formula & symmetry & method & calculated smallest valence-to-conduction band separation at the same k-point [eV] & calculated electronic band gap E_g with SOC included [eV] & calculated lowest direct bandgap including spin-orbit interaction [eV] \\
\hline
K3Po2Se2Ta & Fmm2 & DFT-HSE06 & 1.93 & 1.58 & 1.58 \\